First-principles data

At the optB88-vdW level, CdSnSb2 (P3m1) shows a bulk modulus B of 34 GPa.
At the LDA level, a neutral P-on-Ga antisite (site 2 of 6) in Al2Ga6P7As (No. 156) (supercell size: 48 atoms, reference: pure elements) (remark: doubtful: it includes the strain energy of another functional's geometry) shows a formation energy of 2.49 eV.
At the MACE-MPA-0 (machine-learned potential) level, Ti5C2N3 (No. 71) shows a ΔHf of -1.46 eV atom⁻¹.
According to optB88-vdW, NaP2BiSe6 (No. 4) (remark: doubtful: it includes the strain energy of another functional's geometry) has a ΔHf of -0.37 eV atom⁻¹.
At the rev-vdW-DF2 level, a sheet of SnBiSbS4 (R3m) (1 layer) shows a ΔHf of -0.41 eV atom⁻¹.
According to PBE0@PBE, a (1 1 1)-oriented surface of Na2Te (sodium telluride) (No. 225) (16.4 Å thick layer) has a calculated direct band gap of 3.707 eV.
According to RPBE, a (1 1 0)-oriented surface of Mg2Si (magnesium silicide) (No. 225) (8.9 Å thick layer) has an E_vac − E_VBM of 3.76 eV.
According to SevenNet-0 (machine-learned potential), a neutral Te vacancy (next to 3 Sb and 3 Sn) in a sheet of BiSnSbTe4 (supercell size: 28 atoms, reference: pure elements) has a formation energy of 1.16 eV.
According to LAK, GaAl2PAs2 (Imm2) has a calculated direct band gap of 2.487 eV.
At the HSE06@PBE level, a sheet of GeS (germanium monosulfide) shows an E_vac − E_VBM of 5.38 eV.
According to r2SCAN+rVV10, a sheet of VHfSe4 (No. 10) (layer count 1) has a magnetic moment per atom of 0.20 μ_B/atom.
According to revPBE, Cd incorporated on the Mn sublattice (site 1 of 2) in Mn3O4 (trimanganese tetroxide) (No. 141) (on 1 of 12 sublattice sites) (remark: not the ground state) has a calculated largest energy gap near the Fermi level of 0.319 eV and a calculated HOMO-LUMO energy gap ΔEHL of 0.319 eV.
At the PBEsol level, a (0001)-oriented surface of SrIn3 (No. 194) (10.0 Å thick layer) shows an electron work function of 3.19 eV.
At the LDA level, a sheet of In2GaSeS3 (P3m1) (2 layers) (remark: doubtful) shows an electron work function of 4.19 eV.
According to PBE, a (0 1 0)-oriented surface of GeSiN2O (No. 9) (5.7 Å thick layer) has a calculated bandgap of 1.97 eV.
According to HSE06@PBE, a (0 1 0)-oriented surface of ordered AlAs0.5P0.5 (No. 26) (6.8 Å thick layer) has a calculated bandgap of 2.13 eV.